Simulation summary

DFT-r2SCAN gives Fe₂Ni₂PdPt₃ (Pmmm) a largest atomic magnetic moment of 3.48 μB, a net magnetization of 1.10 T, a magnitude of the spin polarization at the Fermi level of 57 % and a ferromagnetic stabilization energy relative to the lowest competing magnetic order of 37 meV per magnetic atom.

r²SCAN+U gives LaAc3Fe4O12 (Pmc21) a largest atomic magnetic moment of 3.91 μB, a net magnetization of 0.00 T and a ferromagnetic stabilization energy relative to the lowest competing magnetic order of -262 meV per magnetic atom.

DFT-r2SCAN gives U₃ZrN₄Se₂ (P3̄m1) (remark: the magnetic order is undecided) a largest atomic magnetic moment of 1.59 μB, a net magnetization of 0.40 T, a magnitude of the spin polarization at the Fermi level of 100 % and a ferromagnetic stabilization energy relative to the lowest competing magnetic order of 1 meV per magnetic atom.

r²SCAN+U gives Ga₃MoO₆ (Cm) a largest atomic magnetic moment of 1.71 μB, a net magnetization of 0.00 T and a ferromagnetic stabilization energy relative to the lowest competing magnetic order of -102 meV per magnetic atom.